| Formula | Symmetry | System | lab value | Theory | Remark | Result |
|---|---|---|---|---|---|---|
| Sr3Os2Tc2O12 | Cm, no. 8 | - | - | r2SCAN | - | largest site-resolved magnetic moment 1.28 μ_B; magnetization 0.00 T; magnitude of the spin polarisation P at the Fermi energy 0.0 %; energy by which FM order is favored over the best competing order -262.2 meV per magnetic atom |
| SmAgSe2 | R-3m | - | - | r2SCAN+rVV10 | 4f levels left out | calculated lowest direct bandgap 2.21 eV |
| magnesium telluride (MgTe) | P42/mnm, no. 136 | - | MgTe (phase not stated): band gap 3.6 eV | HSE06 | - | calculated energy band gap 3.32 eV |
| YZnInO4 | R3m, no. 160 | - | - | HSE06 | - | V/N 13.6 Å^3/atom |
| BaOs2As2 | I4/mmm, no. 139 | - | - | r2SCAN+rVV10 | - | V/N 21.3 Å^3/atom |
| BiGaO3 | Cm, no. 8 | compare: mixture | - | PBE against the same mixture | - | PBE decomposition energy E_d (compound minus competing-phase mixture) 26 meV/atom |
| LiCo(SO4)2 | C2/m | - | - | r2SCAN+U | - | largest site-resolved magnetic moment 3.02 μ_B; magnetization 0.00 T; energy by which FM order is favored over the best competing order -18 meV per magnetic atom |
| Zr2Mn2InAl | Cmcm, no. 63 | - | - | r2SCAN | - | V/N 18.4 Å^3/atom |
| Be4SiN4 | I213, no. 199 | - | - | r2SCAN | - | magnetic moment per atom 0.00 Bohr magnetons per atom |
| Rb2Mn2O3(SeO4)2 | R3, no. 146 | - | - | r2SCAN+U | - | calculated lowest direct bandgap 1.99 eV |
| MgVO3 | Cmcm, no. 63 | - | - | r2SCAN+rVV10 | - | magnetic moment per atom 0.00 Bohr magnetons per atom |
| La2BrCl2 | C2/m | - | - | r2SCAN+rVV10 | - | D_calc 4.55 g cm⁻³; decomposition energy ΔE_d (compound minus competing phases) 45 meV/atom; energy of cohesion 4.62 eV per atom |
| LaMg2Cu | Cmcm, no. 63 | - | - | r2SCAN | - | D_calc 4.45 g cm⁻³; decomposition energy ΔE_d (compound minus competing phases) -9 meV/atom; energy of cohesion 2.98 eV per atom; density of states at the Fermi level 0.52 per eV per atom |
| HT-Li3InBr6 | - | - | - | HSEsol | - | calculated energy band gap 3.64 eV |
| LiPbCl3 | Pnma, no. 62 | - | - | r2SCAN+rVV10 | - | V/N 23.5 Å^3/atom |
| MgRuSi | P-62m, no. 189 | - | - | r2SCAN | - | shear modulus 73 GPa; Young's modulus 188 GPa |